[Stillinger-Weber (force field)] tetragonal ordered Cd0.2Zn0.8Se (#119), -3% biaxial strain in the (100) plane, other dimensions held: total energy per atom referenced to zero strain = 19.76 meV/atom, mean biaxial stress (tension positive) = -4.793 GPa
[GGA-PBE] Co3Pd2Ni2 (R3m), +1.6% biaxial strain in the (0001) plane: strain perpendicular to the (0001) plane = -1.063 %
[LAK] orthorhombic W2In2BC (#38): DOS near EF (about ±0.2 eV) = 0.396 states/eV per atom
[r²SCAN] rock salt PbSe (#225), +1% biaxial strain in the (001) plane (remark: without LO-TO splitting): top zone-centre optical mode = 29 cm-1; vs measured: unstrained PbSe (Fm-3m): zone-centre TO phonon 44 cm⁻¹ (300 K)
[GGA-PBEsol] ZrBr2, two-dimensional (2D) nanosheet, on the lattice of ZrI2: E_vac − E_CBM = 3.87 eV
[LDA] rhombohedral Hf2Zr2Ti3N7 (#160), -0.75% biaxial strain in the (0001) plane: strain perpendicular to the (0001) plane = 0.628 %
[GGA-PBEsol] monoclinic PbSi5Ge5C (#8): formation enthalpy = 0.18 eV atom⁻¹
[GGA-PBEsol] orthorhombic BaSiO3 (#38) (remark: without LO-TO splitting): top zone-centre optical mode = 940 cm-1
[PET-OMat-S (machine-learned potential)] tetragonal KAgCl2 (#123): G_VRH = 10.15 GPa, VRH-averaged elastic modulus E = 26.84 GPa, elastic stiffness coefficient c11 = 37.55 GPa, elastic stiffness coefficient c12 = 22.83 GPa, elastic stiffness coefficient c13 = 14.13 GPa, elastic stiffness coefficient c33 = 48.95 GPa
[PET-OMat-S (machine-learned potential)] rhombohedral K2MoCl3Br3 (#160), -2.25% uniaxial strain along [0001]: total energy per atom referenced to zero strain = 0.899 meV/atom, axial stress under uniaxial loading (tensile positive) = -0.410 GPa
[GLLB-SC] Cd2ZnS2Se (P3m1), +1.5% biaxial strain in the (0001) plane: directional harmonic mean hole mass ⟨1/mh*⟩⁻¹ = 0.430 mₑ
[SevenNet-0 (machine-learned potential)] Ni2GeSi (P21/m), +1% uniaxial strain along [010]: total energy per atom referenced to zero strain = 0.151 meV/atom, axial stress under uniaxial loading (tensile positive) = 0.374 GPa
[GGA-PBE] trigonal CoPdNi (#156): total magnetic moment per atom = 0.93 μB per atom
[TPSS] TiSn2S6, two-dimensional (2D) nanosheet, +2.25% biaxial strain in its plane: E_vac − E_CBM = 5.93 eV
[GGA-PBE] monoclinic ordered Ge2.5Sn0.5N4 (#6): G_VRH = 64.59 GPa, VRH-averaged elastic modulus E = 168.4 GPa
[PET-OMAD-S (machine-learned potential)] tetragonal ordered ZrGa1.5Al1.5 (#119): G_VRH = 69.77 GPa, VRH-averaged elastic modulus E = 169.0 GPa, elastic stiffness coefficient c11 = 180.0 GPa, elastic stiffness coefficient c12 = 55.80 GPa, elastic stiffness coefficient c13 = 57.05 GPa, elastic stiffness coefficient c33 = 177.0 GPa